DFT results

Task: estimate the r2SCAN+rVV10 result for a full inhibitor layer of butanethiol (bound by BuSH → C4H9S* + ½ H2) on bare Cu(111) slab (1.48 nm² slab cell, inhibitor loading 6.1 molecules/nm²).
Answer: average S-Cu distance in the surface bonds 2.31 Å, average Bader charge on each molecule's largest adsorbed fragment -0.42 e and change in cell dipole moment relative to the uninhibited surface, positive with the positive end outward 1.61 e Å